1. H interstitial at the a-SiO2/a-InGaZnO4 interface, structural model 2, depth of 0.9 Å in amorphous SiO2 from interface 2, 1 O neighbor(s) in charge state +1, 1 Zn neighbor(s) in charge state -1: TASK (remark: one site in one model; shallow levels aren't counted; its depth differs with its charge) preferred charge state for a Fermi level at the valence band top of amorphous InGaZnO4 1 e, equilibrium charge state at E_F = E_C in a-InGaZnO4 -1 e
2. V_O with added H near the a-Al2O3/a-InGaZnO4 interface, a-InGaZnO4 side of interface 2, d = 6.6 Å: HISS (remark: one site in one model; shallow levels aren't counted; the passivant doesn't stay bonded at the defect; includes a wider rearrangement of the stack) preferred charge state for a Fermi level at the valence band top of amorphous InGaZnO4 3 e, equilibrium charge state at E_F = E_C in a-InGaZnO4 1 e
3. V_O with added S near the a-HfO2/a-InGaZnO4 interface, a-InGaZnO4 side of interface 1, d = 0.8 Å: r²SCAN (remark: one site in one model; shallow levels aren't counted; the passivant doesn't stay bonded at the defect; includes a wider rearrangement of the stack) preferred charge state for a Fermi level at the valence band top of amorphous InGaZnO4 4 e, equilibrium charge state at E_F = E_C in a-InGaZnO4 2 e